CuAsO4 (C2/m), interstitial H / r2SCAN+rVV10 with HSE06 band edges / zero-phonon line (ZPL) for hole capture at q = 0: 1.50 eV / Franck–Condon relaxation energy on hole trapping by the 0 charge state: 0.46 eV / free-to-bound emission peak (radiative hole capture, initial q = 0): 1.04 eV / luminescence band width at 300 K for capture of a hole by the defect with charge 0: 0.41 eV
(010) Ba<sub>3</sub>P<sub>14</sub> surface (P2<sub>1</sub>/c), top layer a half layer of Ba, then P, from the bulk band edges / r2SCAN meta-GGA / ionization potential: 4.1 eV
(11-1) C<sub>4</sub>H<sub>6</sub>DyFO<sub>6</sub> surface (C2/m), top layer a half layer of H<sub>4</sub>O<sub>2</sub>, then H, from the bulk band edges / r2SCAN+rVV10 (remark: 4f levels left out) / electron affinity (EA): 1.9 eV
ZnSn<sub>0.375</sub>Ge<sub>0.625</sub>P<sub>2</sub> (I-42d), random substitutional alloy / r2SCAN meta-GGA / E<sub>f</sub>: -0.3 eV/atom
(001) Sr<sub>2</sub>CaPd<sub>4</sub>Sb<sub>3</sub> surface (P-4m2), top layer a half layer of Pd, then Sr and, on the other side, top layer a half layer of Pd, then CaSb / r2SCAN meta-GGA / avg. surface energy γ<sub>s</sub>: 0.72 J/m2 / mean direction-averaged surface stress (tensile positive): 0.1 N/m
(0001) BaNb<sub>2</sub>O<sub>3</sub>(PO<sub>4</sub>)<sub>2</sub> surface (R-3c), top layer a half layer of Ba, then O / r2SCAN meta-GGA / shift of the outer Ba atoms toward the vacuum, relative to the slab midplane: -0.41 Å
Sn3GeO8 (Immm), Sb on Ge's site / r2SCAN with HSE06 band edges (remark: Its formation energy is below zero at every Fermi level, so either the crystal takes up this defect in bulk, or a competing phase that would limit it isn't listed) / (+/0) donor level above the valence band: 2.85 eV / donor ionization energy (+/0): 0.02 eV
(10-11) Ti<sub>5</sub>Si<sub>3</sub>C surface (P6<sub>3</sub>/mcm), top layer a half layer of Ti<sub>2</sub>C, then TiSi / r2SCAN meta-GGA / shift of the outer Ti atoms toward the vacuum, relative to the slab midplane: -0.19 Å / shift of the outer C atoms toward the vacuum, relative to the slab midplane: 0.08 Å
OsSbS (P21/c), (100) surface, ending in S over Os, from the bulk band edges / HSE06 hybrid DFT / ionization potential: 5.4 eV
(10-14) In<sub>3</sub>Te<sub>4</sub> surface (R-3m), top layer a half layer of In, then Te / r2SCAN+rVV10 / γ<sub>surf</sub>: 0.4 J/m2
monoclinic HfO2 (P21/c), Mg on Hf's site next to a vacancy of O / HSE06 hybrid DFT (remark: the host may rearrange around Mg_Hf–v_O(+2)) / net spin magnetic moment m<sub>s</sub> at defect charge +2: 0 μ_B
diamond-cubic C, S hopping between interstitial positions, neutral charge state / CCSD(T) embedded in RPA+ (remark: HSE06's own value at that k-point differs by 0.47 eV from that with the cell's usual sampling, so the defect's levels disperse or its state differs) / migration energy for three-dimensional diffusion: 3.79 eV